Simulation summary

compound & space group & method & lattice constant a [Å] & lattice constant c [Å] \\
\hline
Ca4MgAg3 & P4/mmm & r²SCAN & 5.259 & 7.627 \\